Simulation summary

At the r²SCAN level, BiO$_{2}$Y$_{2}$ [I4/mmm] (face: (0 0 1)) shows a (001) surface energy (lowest-energy termination) of 0.89 J/m^2 and a (001) work function for the energetically most favorable termination of 4.88 eV.